First-principles data

Formula; Space group; System; Method; Remark; Result
CuAu-ordered Ga2PAs; P-4m2; -3% biaxial strain in the (001) plane; PBE+SOC; -; lowest optical phonon at the zone centre (negative if imaginary) 78.87 cm⁻¹
Sc2PBr; P4/mmm; -; PBEsol; -; "density 4.633 g/cm³; mean distance to the nearest neighbour 2.859 Å; lattice constant a 4.691 Å; lattice constant c 3.270 Å; mean distance from the Sc site to its first shell of neighbours 2.958 Å"
SiGe; Pmma; +1.2% uniaxial strain along [001]; PET-MAD-S 1.6 (machine-learned potential); -; lowest optical phonon at the zone centre (negative if imaginary) 112.7 cm⁻¹
YN; P63/mmc; started as NiAs type; PBEsol; doubtful: it includes the strain energy of another functional's geometry; energy relative to the rocksalt structure 365.0 meV/atom
SnSi3C4; P-43m; -0.8% uniaxial strain along [111]; PBE; -; volume 11.7 Å³ per atom
PtIrSi2; Pmn21; -; LDA; doubtful: it includes the strain energy of another functional's geometry; formation energy -0.75 eV per atom
Sn2NiCoPd2Si2; Pm; on the lattice of Pd2CoNiGe2Si2; PBEsol; -; "mean distance to the nearest neighbour 2.329 Å; mean distance from the Sn site to its 8 nearest neighbours 2.575 Å"
Pb2SbPO6; Fm-3m; -; MACE-MPA-0 (machine-learned potential); -; volume 13.1 Å³ per atom